Simulation summary

Compound, Symmetry, Functional, Energy of mixing from HgS and CdS in the F-43m structure [meV/atom]
CdHg3S4, P-43m, GGA-PBEsol, 3.011